First-principles data

## fluorinated monoclinic HfO2(-111), with 18.3 F per nm², reaction Hf* + 4 F* + 4 HCOOH(g) → Hf vacancy + Hf(HCOO)4(g) + 4 HF(g) at a top Hf atom (originally bonded to 6 F; already out on the surface, 6.3 Å from its lattice site), in a rebuilt form of the surface, 1.31 nm² cell
rev-vdW-DF2//r2SCAN+rVV10 results
remark: r2SCAN+rVV10 missed its lab check on which materials etch; the last uptake includes an O atom's return to its site; the surface has many rebuilt forms, and lower ones may exist; the surface is metastable, as it has a lower form
ΔE_rxn per atom removed (overall reaction): 2.93 eV